We ran WC on Ba2PbRuS6 [P4/mmm] and found that its net spin moment is 0.31 μB per atom.

We ran DFT-r2SCAN on Co2Ta [Fd-3m] (under 3 GPa) and found that its net spin moment is 1.03 μB per atom.

We ran rVV10 on S6Se2VW3 [P3m1] and found that its net spin moment is 0.07 μB per atom.

We ran DFT-PBEsol on Ir3Co4 [Immm] (at 9 GPa) (remark: doubtful) and found that its net spin moment is 0.51 μB per atom.

When CsGdO2 [P6_3/mmc] (+4.5% isotropic strain within the (0001) plane) is calculated with DFT-HSE06, the net spin moment is 1.75 μB per atom.

We ran DFT-r2SCAN on MnPd4 [P-1] (+1% [010] uniaxial strain) and found that its net spin moment is 0.00 μB per atom.

We ran DFT-r2SCAN on Cr2MgPd9 [I4/mmm] (remark: not the ground state) and found that its net spin moment is 0.54 μB per atom.

We ran DFT-PBEsol on Al4Co2NiPt [Pmm2] and found that its net spin moment is 0.14 μB per atom.

When As3Mn4Ru8Sb [Pm-3m] is calculated with DFT-PBEsol, the net spin moment is 0.99 μB per atom.

We ran DFT-r2SCAN on CFe2NiZn [P4/mmm] (magnetic configuration: parallel) and found that its net spin moment is 0.97 μB per atom.

We ran DFT-PBEsol on Co4FePd [P3m1] and found that its net spin moment is 1.55 μB per atom.

We ran HISS on VPtSe2Te2 [Cm] (spins up-up-down) and found that its net spin moment is 0.05 μB per atom.

We ran DFT-HSE06 on Ca3FeO8Ru [R3m] and found that its net spin moment is 0.46 μB per atom.

When AlFe2GaIr4 [P4/mmm] is calculated with r²SCAN-L, the net spin moment is 1.10 μB per atom.

When FeIr4In3 [P4/mmm] (on the lattice of FeIr4Al3) is calculated with r²SCAN-L, the net spin moment is 0.51 μB per atom.

We ran BEEF-vdW on CoAgCu3 [R3m] and found that its net spin moment is 0.32 μB per atom.

When Al5Cr2V2 [Immm] (+2% biaxial strain in (001), no Poisson relaxation) is calculated with rVV10, the net spin moment is 0.21 μB per atom.

When Ba2NiPdSb2 [P-6m2] (-1.2% isotropic strain within the (0001) plane) is calculated with HISS (remark: doubtful: the cells may be in different spin or electronic states, so their differences needn't come from the stated change), the net spin moment is 0.05 μB per atom.

When CoNi5Pd3Pt [Pm] is calculated with BEEF-vdW, the net spin moment is 0.64 μB per atom.

When MnAgTl2Te4 [I-42m] is calculated with DFT-r2SCAN, the net spin moment is 0.53 μB per atom.

When AlCoCuRu [P4mm] (+1.5% shear, axes [001] and [110]) is calculated with MVS, the net spin moment is 0.55 μB per atom.

We ran DFT-HSE06 on GdNSc2Zn [P4/mmm] (under 7.5 GPa) and found that its net spin moment is 1.47 μB per atom.

When Co12TaTi3 [Immm] (under 3 GPa) is calculated with DFT-PBEsol, the net spin moment is 0.66 μB per atom.

We ran rVV10 on 1T-VSe2 [P-3m1] (at 1 GPa) and found that its net spin moment is 0.25 μB per atom.